At the HSE06 level, a Ru dopant on a Ga site in hexagonal GaN (charge +2, spin 1/2, about Cs symmetry, nucleus: Ga with 4 N at 1.92 to 2.03 Å, 3.2 Å from the atom with the most spin, mean of 2 alike) (remark: the isotropic part lacks core polarization) shows a ⁶⁹Ga principal hyperfine coupling constant (smallest in magnitude) of 4.80 MHz, an intermediate-magnitude principal value of the ⁶⁹Ga hyperfine tensor of 4.93 MHz and a largest-magnitude principal value of the ⁶⁹Ga hyperfine tensor of 10.7 MHz.
According to HSE06, a complex of a H interstitial and a Li dopant on a Ga site in beta-Ga$_2$O$_3$ (charge +1, spin 1, on the Ga site with 4 O at a mean 1.84 Å, about Cs symmetry, nucleus: Ga with 4 O at 1.82 to 1.89 Å, 1.89 Å from the atom with the most spin, mean of 2 alike) (remark: the isotropic part lacks core polarization) has a ⁶⁹Ga principal hyperfine coupling constant (smallest in magnitude) of -37.1 MHz, an intermediate-magnitude principal value of the ⁶⁹Ga hyperfine tensor of -38.6 MHz and a largest-magnitude principal value of the ⁶⁹Ga hyperfine tensor of -39.4 MHz.